{"formula": "BiSbWO6", "sg": "Cm", "xc": "r2SCAN", "remark": "doubtful: it includes the strain energy of another functional's geometry", "energy relative to the composition-weighted average of Bi2WO6 and Sb2WO6 in their C2/m forms [meV atom⁻¹]": 6.024}